First-principles data

crystal; symmetry; case; functional; calculated min. direct gap [eV]
ordered Ge0.5Si0.5O2; No. 4; (001)-oriented surface, 7.0 Å slab; HSE06@PBE; 4.645